DFT results

Crystal & Space group & System & Theory & Remark & Result \\
\hline
tetragonal InZn$_{2}$AgS$_{4}$ & I-42m & - & r2SCAN+rVV10 & - & theoretical density 4.62 g cm⁻³; decomposition energy ΔE$_{d}$ (compound minus competing phases) 17 meV atom⁻¹; cohesive energy E$_{c}$ 3.43 eV/atom \\
hexagonal Sn$_{3}$Zr$_{5}$Se & P6$_{3}$/mcm & - & r2SCAN, for the best-conducting or the mean polarisation & above a zero of ε1 at 0.34 eV that is too damped to count & lowest plasmon energy for the most conductive or the average polarisation 16.86 eV \\
orthorhombic Ag$_{2}$KSbSe$_{4}$ & Ama2 & - & HSE06 hybrid DFT & - & computed band gap E$_{g}$ 0.48 eV \\
cubic PbCoGe & F-43m & - & DFT (PBEsol) & - & V/N 18.2 Å³/atom \\
orthorhombic Sn$_{3}$Ni$_{2}$Ho$_{3}$ & Cmcm & - & r2SCAN meta-GGA & - & bulk elastic modulus 93 GPa \\
ScTi4N6 & Cmcm & wavelength: 5000, thickness: 10 & r2SCAN meta-GGA & - & minimum plasma frequency over polarization directions 1.19 eV; second-largest principal plasma energy ħω_p as a fraction of the largest 0.41; optical reflectance for 5000 nm light 66 %; negative of the ratio of the real to the imaginary part of the permittivity at 5000 nm 1.37; color coordinate L* 64; red–green coordinate a* -2 \\
LiTaO3 & Pnma & (010) surface & r2SCAN meta-GGA & - & E$_{vac}$ − E$_{VBM}$ 5.47 eV \\
trigonal SnIn$_{2}$Li$_{2}$ & P-3m1 & - & r2SCAN+rVV10 & - & bulk elastic modulus 38 GPa \\
triclinic In$_{3}$Cu$_{3}$O$_{8}$ & P-1 & - & r2SCAN+rVV10 & - & shear modulus μ 51 GPa; Young modulus 133 GPa \\
Nd2IrAg & P21/m & (20-1) surface & DFT (PBEsol) & - & work function 3.03 eV \\
β-silver gallium oxide & - & - & AMSET (on r2SCAN's bands) & - & electron mobility in the photodiode 120.6 cm2/V·s; hole drift mobility in the photodiode 0.7 cm2/V·s \\
In4GeS4 & Pa-3 & - & HSE06 hybrid DFT & - & computed smallest direct gap 2.02 eV \\
trigonal ordered Al$_{2}$CSe$_{0.5}$S$_{0.5}$ & P3m1 & - & an independent-particle absorption spectrum (r2SCAN, shifted to HSE06's gap) & - & computed energy of the absorption threshold above the fundamental gap 0.75 eV; birefringence at 589 nm 0.096; 589 nm refractive index 2.52 \\
rhombohedral Ga$_{3}$O$_{7}$As & R3m & - & HSE06 with spin-orbit coupling & - & HSE06 VBM valley splitting 0.000 meV; Rashba contribution to the spin texture at the conduction band edge (HSE06) 0.00 %; Rashba contribution to the spin texture at the valence band edge (HSE06) 0.00 % \\
orthorhombic Hf$_{3}$Sc(001) surface & Cmcm & - & r2SCAN meta-GGA & - & work function 4.27 eV \\
SbTe2S6 & C2/m & - & vdW-DF-cx & - & ΔE$_{f}$ -0.03 eV/atom \\
CaPtZn2 & Cmcm & - & HSE06, intrinsic part, bands filled at 300 K & - & intrinsic spin Hall conductivity calculated with HSE06 145 ħ/e S/cm; HSE06 spin Hall conductivity with spin polarization parallel to the spin current 244 ħ/e S/cm \\
monoclinic CrRb$_{2}$O$_{3}$ & C2/c & - & r2SCAN+U & - & ΔE$_{f}$ -1.99 eV/atom \\
orthorhombic TaThC$_{2}$ & Pnma & - & r2SCAN meta-GGA & - & maximum zone-center phonon frequency without the nonanalytic correction 645 cm⁻¹; lowest optical phonon frequency 76 cm⁻¹; root mean square phonon frequency ω$_{rms}$ 358 cm⁻¹ \\
InAsTe3 & R3m & - & r2SCAN meta-GGA & - & net spin moment 0.00 Bohr magnetons per atom \\
orthorhombic HgBaS$_{2}$ & Pmc2$_{1}$ & - & r2SCAN meta-GGA & - & shear modulus μ 18 GPa; Young modulus 48 GPa \\
orthorhombic GdTeCl & Pmmn & - & HSE06 hybrid DFT & - & computed band gap E$_{g}$ 2.11 eV \\
Hf7ZrO16 & P1 & - & r2SCAN meta-GGA & - & κ$_{L}$ along the highest-κ direction at 300 K (r2SCAN, BTE) 10.04 W/(m K) \\
Hg2WO4 & C2/c & - & r2SCAN+U & - & computed band gap E$_{g}$ 2.19 eV \\
cubic Cd$_{2}$RhTh & Fm-3m & - & Meep, on r2SCAN & - & extinction ratio of the wire grid at 193 nm 20.8 dB; wire-grid polarizer transmittance at 193 nm 28 % \\
tetragonal RhThSi$_{3}$(100) surface & I4mm & - & r2SCAN meta-GGA & - & E$_{surf}$ 1.36 J/m2 \\
tetragonal Al$_{4}$Co$_{5}$Fe & P4/mmm & - & r2SCAN meta-GGA & - & ΔE$_{f}$ -0.46 eV/atom \\
monoclinic SnCaGeO$_{5}$ & C2/c & - & r2SCAN meta-GGA & - & V/N 12.9 Å³/atom \\
Zn2SiS4 & I-4 & temperature: 300 & r2SCAN meta-GGA & - & c-axis lattice thermal conductivity at 300 K from the Boltzmann transport equation with r2SCAN 10.28 W/(m K) \\
monoclinic Ba$_{2}$SiTe$_{4}$ & P2$_{1}$/m & - & HSE06 hybrid DFT & - & computed band gap E$_{g}$ 1.77 eV \\
monoclinic Th$_{2}$C$_{2}$Te & C2/c & - & Boltzmann equation in r2SCAN & without scattering by electrons; metallic, and in good metals electrons carry most of the heat; the lattice part leaves out scattering by electrons, so may be too high & κ$_{L}$,max/κ$_{L}$,min at 300 K (r2SCAN, BTE) 1.27; worst-direction phonon thermal conductivity k$_{ph}$ at 300 K (Boltzmann transport, r2SCAN) 4.76 W/(m K); directionally averaged lattice contribution to the thermal conductivity at 300 K (DFT, r2SCAN) 5.58 W/(m K) \\
orthorhombic Zn$_{3}$Y$_{2}$ & Cmcm & - & r2SCAN meta-GGA & - & V/N 21.4 Å³/atom \\